Simulation summary

hexagonal-diamond Ge(0001) surface, 6.7-Å-thick slab passivated with hydrogen by PBE -> γ (relative to bulk and molecular H2) 0.279 J/m²
rhombohedral ordered Si0.5Ge0.5(10-10) surface (R-3m), 3.4-Å-thick slab passivated with hydrogen by r²SCAN (remark: doubtful: it includes the strain energy of another functional's geometry) -> γ (relative to bulk and molecular H2) 0.327 J/m²
β-SiC(110) surface, 7.7-Å-thick slab passivated with hydrogen by PET-OMat-S (machine-learned potential) -> γ (relative to bulk and molecular H2) -0.200 J/m²
rhombohedral ordered Sn0.5Ge0.5(0001) surface (R-3m), 14.1-Å-thick slab passivated with hydrogen by LDA (remark: doubtful: it includes the strain energy of another functional's geometry) -> γ (relative to bulk and molecular H2) 0.412 J/m²
rhombohedral ordered Sn0.25Ge0.75(11-20) surface (R3m), 4.2-Å-thick slab passivated with hydrogen by r²SCAN+D3(BJ)-ATM (remark: doubtful: it includes the strain energy of another functional's geometry) -> γ (relative to bulk and molecular H2) 0.374 J/m²
Si-I(110) surface, 5.8-Å-thick slab passivated with hydrogen by PET-OMat-S (machine-learned potential) -> γ (relative to bulk and molecular H2) 0.077 J/m²
bct C (I4/mmm), (101) surface, 6.5 Å film, hydrogen-capped by PBE (remark: doubtful: it includes the strain energy of another functional's geometry) -> γ (relative to bulk and molecular H2) -0.664 J/m²
tetragonal SnSi2Ge3(100) surface (I-4m2), 8.2-Å-thick slab passivated with hydrogen by PBE -> γ (relative to bulk and molecular H2) 0.263 J/m²